Simulation summary

formula & space group & theory & vibrational free energy (50 K) [meV/atom] & vibrational free energy (100 K) [meV/atom] & vibrational free energy (200 K) [meV/atom] & vibrational free energy (298 K) [meV/atom] & vibrational free energy (600 K) [meV/atom] & vibrational free energy (1000 K) [meV/atom] \\
\hline
Cu2 S2 Se2 Si1 Zn1 & C2 & r²SCAN & 37 & 34 & 16 & -12 & -138 & -365 \\
Sr6YSc(BO3)6 & R-3 & r²SCAN & 87 & 86 & 76 & 60 & -23 & -183 \\
Ba1 O3 Sn2 & Cmcm & r²SCAN & 43 & 39 & 20 & -8 & -134 & -359 \\
BaFeN2 & C2/c & r²SCAN & 56 & 52 & 38 & 15 & -93 & -292 \\
Cu4 O5 Pt1 & P2/m & r²SCAN & 62 & 61 & 51 & 33 & -57 & -233 \\
LiNi2P2 & I4/mmm & r²SCAN & 46 & 44 & 33 & 12 & -92 & -289 \\
Ba5 Ir2 O10 & C222₁ & r²SCAN & 48 & 44 & 28 & 3 & -114 & -326 \\
Ni2 O6 Sc1 Ta1 & R3 & r²SCAN+U & 67 & 65 & 58 & 42 & -40 & -205 \\